Computed values

Formula & Symmetry & System & Theory & Calculated minimum direct band gap [eV] \\
\hline
Cu5AgI6 & Pm, no. 6 & +1.5% strain applied along the [010] axis & r²SCAN & 1.469 \\